DFT results

- rhombohedral Mn₄Co₈Ga₃Al in #166, point defect Li_Ga (site 2 of 2), 1 out of 9: r2SCAN meta-GGA average DOS within approximately ±0.4 eV of the Fermi level 0.840 states/eV per atom, degree of spin polarisation around EF 2.26 %, total magnetic moment per cell 52.99 Bohr magnetons, largest single-site spin moment (m_max) 3.006 Bohr magnetons
- hexagonal Pt(10-10) surface in #194, 9.5 Å slab: GGA-PBEsol average DOS within approximately ±0.4 eV of the Fermi level 1.190 states/eV per atom
- tetragonal Ta₂CuAl₅ in #123, point defect V_Cu⁰, 32-atom supercell: GAM average DOS within approximately ±0.4 eV of the Fermi level 0.525 states/eV per atom
- tetragonal BaMgGa in #129: HSE06 hybrid DFT average DOS within approximately ±0.4 eV of the Fermi level 0.571 states/eV per atom
- tetragonal Sr₅Ge₂Si in #140: optB88-vdW average DOS within approximately ±0.4 eV of the Fermi level 0.517 states/eV per atom
- orthorhombic MgV₄O₁₀ in #38, point defect W_V (9-fold site), 1 out of 12: HSE06 hybrid DFT average DOS within approximately ±0.4 eV of the Fermi level 0.000 states/eV per atom, total magnetic moment per cell 7 Bohr magnetons, largest single-site spin moment (m_max) 0.775 Bohr magnetons
- Cr3Si-type Nb₃Pt, point defect Ni_Pt, 12.5% Ni doping: r2SCAN+rVV10+SOC (remark: doubtful: the average over energy may be far from the value at the Fermi level itself, and can even change the other way) average DOS within approximately ±0.4 eV of the Fermi level 1.030 states/eV per atom
- rhombohedral Ba₂MgAu in #160, point defect Zn_Mg, 1 out of 7: GGA-PBEsol average DOS within approximately ±0.4 eV of the Fermi level 0.923 states/eV per atom
- cubic Rb₂NbCl₆ in #225: MS-B86bl average DOS within approximately ±0.4 eV of the Fermi level 0.820 states/eV per atom
- Co3Ga in Fm-3m, Pd substituting for Co (next to 8 Co), 1 in 24: GAM average DOS within approximately ±0.4 eV of the Fermi level 1.196 states/eV per atom, degree of spin polarisation around EF -70.46 %, total magnetic moment per cell 35.56 Bohr magnetons, largest single-site spin moment (m_max) 1.959 Bohr magnetons
- orthorhombic Mg₃WN₃ in #63, point defect O_N (site 1 of 2), 16.7% O doping: GGA-PBEsol average DOS within approximately ±0.4 eV of the Fermi level 0.311 states/eV per atom
- HfTi2Rh4In in C2/m: HSE06 hybrid DFT average DOS within approximately ±0.4 eV of the Fermi level 0.526 states/eV per atom
- monoclinic Mo₂Re₂S₇Se in #6, point defect Seᵢ⁰, 24-atom supercell: rev-vdW-DF2 (remark: doubtful: the cells may differ in a second way, such as a distortion that only some of them made, so their differences needn't come from the stated change) average DOS within approximately ±0.4 eV of the Fermi level 0.354 states/eV per atom
- Ir3Si2 in P-3m1: DFT-LDA average DOS within approximately ±0.4 eV of the Fermi level 0.206 states/eV per atom
- Ta2NbMoTe8 in Imm2, P substituting for Te (site 4 of 4), 6.25% P: r2SCAN+rVV10 (remark: doubtful: the cells may differ in a second way, such as a distortion that only some of them made, so their differences needn't come from the stated change) average DOS within approximately ±0.4 eV of the Fermi level 0.551 states/eV per atom
- trigonal Sn₃Ge₄C in #156: DFT-LDA average DOS within approximately ±0.4 eV of the Fermi level 0.147 states/eV per atom
- CoPt4Ni3Si8 in Pm, Au substituting for Pt (site 1 of 4), 1 in 8: r2SCAN+rVV10 average DOS within approximately ±0.4 eV of the Fermi level 0.252 states/eV per atom
- trigonal SnPt₃SSe₇ in #156, point defect V_Se⁰ (site 4 of 7), 36-atom supercell: MS1 average DOS within approximately ±0.4 eV of the Fermi level 0.187 states/eV per atom
- trigonal MgYAl in #157, point defect Ge_Al (next to 3 Mg and 6 Y), 1 out of 9: r2SCAN meta-GGA average DOS within approximately ±0.4 eV of the Fermi level 0.389 states/eV per atom
- orthorhombic Y₆Rh₅Cu in #65: HISS average DOS within approximately ±0.4 eV of the Fermi level 0.424 states/eV per atom
- trigonal HfZrS₃Te in #164: rVV10 average DOS within approximately ±0.4 eV of the Fermi level 0.306 states/eV per atom
- cubic Ti₂C, point defect Y_Ti, 3.12% Y doping: GGA-PBEsol average DOS within approximately ±0.4 eV of the Fermi level 0.543 states/eV per atom
- Mg3Ni2Ga in Fd-3m: optB88-vdW average DOS within approximately ±0.4 eV of the Fermi level 0.452 states/eV per atom
- tetragonal Ta₂Pd₃ in #139, vanadium incorporated on the Ta sublattice, 1 out of 10: HSE06 hybrid DFT average DOS within approximately ±0.4 eV of the Fermi level 0.541 states/eV per atom